r²SCAN run on sulvanite-type Cu₃Se₄V finished: shear modulus = 23.5 GPa, Young's modulus = 58.9 GPa, Poisson ratio = 0.25, density = 5.32 g/cm³, hydrostatic bulk modulus = 39.6 GPa, universal anisotropy index = 0.18
r²SCAN run on Au₉La₃Sn₂ (Immm) finished: electrons per atom (filled shells, Sn 5s) = 1.6, band centre from the Fermi level (filled shells, Sn 5s) = -7.50 eV, electrons per atom (filled shells, Sn 5p) = 2.9, band centre from the Fermi level (filled shells, Sn 5p) = -3.48 eV
r²SCAN run on BaGeNi (P2₁3) finished: absorption of a small sphere in water (400 to 700 nm) = 21 μm²/μm³, absorption of a small sphere in water (700 to 1350 nm) = 5.7 μm²/μm³
r²SCAN run on S₄SiSnSr (P2₁/m) finished: distance to the next valence band = 0.00 eV
r²SCAN run on Al₂MnNiPt₂Ti₂ (P4̄m2) finished: unscreened plasma energy of free electrons = 3.04 eV, lowest plasmon = 17.87 eV, sunlight absorbed by an opaque piece = 50 %, daylight through a 10 nm film = 17 %, width of hyperbolic range = 0.00 eV, mean interband ε2 from 800 to 2500 nm = 19
r²SCAN run on Au₃Cu₂Pt₂ (P1̄) finished: interband ε2 (0.5 eV) = 65, interband ε2 (0.75 eV) = 38, interband ε2 (1 eV) = 34, interband ε2 (1.25 eV) = 30, interband ε2 (1.5 eV) = 26, interband ε2 (2 eV) = 18
r²SCAN run on Au₃Ga₈Tb₃ (Immm) finished: permittivity at 633 nm (ε1) = 2.5, permittivity at 633 nm (ε2) = 34
r²SCAN run on PtRh₅Se₈ (F4̄3m) finished: computed band gap with spin-orbit coupling = 0.00 eV
r²SCAN+rVV10 run on YAlC (Cmcm) finished: colour CIELAB (L*) = 70, colour CIELAB (a*) = 1, colour CIELAB (b*) = 0.00, colour CIELAB (C*) = 1
r²SCAN run on AlAu₂InLi₄ (P4̄m2) finished: unscreened plasma energy of free electrons = 7.25 eV, lowest plasmon = 3.12 eV, width of clear window above plasmon = 0.00 eV, plasmonic quality −ε1/ε2 at 633 nm = 4.4, sunlight absorbed by an opaque piece = 17 %, daylight through a 10 nm film = 59 %
r²SCAN run on La₂ScZn (Imm2) finished: net magnetic moment = 0.00 μB/atom
r²SCAN+U run on Ca₂Fe₂O₇ (Fd3̄m) finished: states at the Fermi level per eV per atom of its element (Ca 3d) = 0.024, states at the Fermi level per eV per atom of its element (Fe 3d) = 0.10, states at the Fermi level per eV per atom of its element (O 2p) = 0.16
r²SCAN run on AgInPdPt (F4̄3m) finished: mean Bader charge (Pd) = -0.27 e, mean Bader charge (Pt) = -0.71 e, mean Bader charge (Ag) = 0.12 e, mean Bader charge (In) = 0.86 e
r²SCAN shifted to the HSE06 gap run on AtCsO₆Sr₂ (R3) finished: onset of direct absorption at 1 per μm = 3.16 eV, computed onset above band gap = 0.32 eV, onset of direct absorption at 10 per μm = 3.33 eV, direct absorption at 589 nm = 0.00 per μm, efficiency of an ideal solar cell 0.5 μm thick by direct absorption = 2.9 %
r²SCAN run on Hf₂Si₂Zn (C2/m) finished: states at the Fermi level = 0.24 per eV per atom
r²SCAN+rVV10 run on AsHSe₄Tl₂ (P1) finished: mean Bader basin volume (Tl) = 30.4 Å³, mean Bader basin volume (As) = 18.3 Å³, mean Bader basin volume (H) = 6.2 Å³, mean Bader basin volume (Se) = 30.7 Å³